[rigid-ion Morse (force field)] magnesium zinc oxide Mg2ZnO3 in P3m1, -1.6% isotropic strain within the (0001) plane: volume = 12 Å³ per atom
[PET-MAD-S 1.6 (machine-learned potential)] ordered Hf0.5Zr0.5O2 in P-4m2, -1.2% isotropic strain within the (100) plane: volume = 11 Å³ per atom
[SevenNet-l3i5 (machine-learned potential)] Tl6ClBr5 in C2/m: energy of formation = -0.9 eV per atom
[PBEsol] hafnium silicate (HfSiO4) in Cmmm: static permittivity = 22 [experiment: HfSiO4 (amorphous): static permittivity = 15]
[r²SCAN] potassium yttrium tin oxide KYSn2O6 in P4/mmm: theoretical band gap = 2.2 eV
[PET-OMat-S (machine-learned potential)] indium antimonide (InSb) in Immm: energy of formation = 0.0 eV per atom [experiment: InSb (cubic, F-43m): formation enthalpy = -30.5 kJ/mol, or -0.158 eV/atom (298 K)]
[PBE] CaTiO2S in P4/mmm: elastic constant C33 = 163.1 GPa, elastic constant C44 = 43.25 GPa, Poisson's ratio (Hill average) = 0.248, longitudinal speed of sound in a polycrystal = 8.000 km/s, transverse speed of sound in a polycrystal = 4.633 km/s, elastic Debye temperature = 620.5 K
[vdW-DF-cx] yttrium aluminum germanide YAlGe in Cmcm (remark: doubtful: it includes the strain energy of another functional's geometry): energy of formation = -0.7 eV per atom